Simulation summary

reaction TiCp2* + H* → Ti(Cp)* + CpH* on Si/Ti-terminated Ti5Si3(0001)
functional: rev-vdW-DF2
remark: the program warned about an electronic state; the saddle is only one stage's, and another may be higher; a much lower path may exist; DFT didn't follow the whole path
Ti-C separation at the saddle point for the dissociating bond: 2.53 Å
forming C-H bond distance at the TS: 1.60 Å
ν‡ (magnitude of the imaginary frequency, fixed slab): 827 cm^-1
net Bader charge of the adsorbate at the transition state: -0.85 e
ZPVE correction to the forward barrier height: 0.11 eV